DFT results

Formula, Symmetry, System, Method, Remark, Result
tungsten carbide (WC), P-6m2, "vacancy-mediated migration of iron, W-site species + V_W pair, chemical-potential range cut off by elemental precipitation or spontaneous vacancies, stability against other compounds not imposed", RPBE on r2SCAN geometries, the same calculation in r2SCAN missed its lab check; diffusion in real samples may be far faster, diffusion activation energy at the equilibrium vacancy concentration under W-rich conditions 9.44 eV; diffusion activation energy at the equilibrium vacancy concentration under C-rich conditions 9.03 eV
iridium oxide (IrO2), P42/mnm, "vacancy-mediated migration of palladium, Ir-site species + V_Ir pair, chemical-potential range cut off by elemental precipitation or spontaneous vacancies, stability against other compounds not imposed", optB86b-vdW on r2SCAN geometries, the same calculation in r2SCAN missed its lab check; a structure wasn't relaxed in its final electronic state; diffusion in real samples may be far faster, diffusion activation energy at the equilibrium vacancy concentration under Ir-rich conditions 7.32 eV; diffusion activation energy at the equilibrium vacancy concentration under O-rich conditions 4.48 eV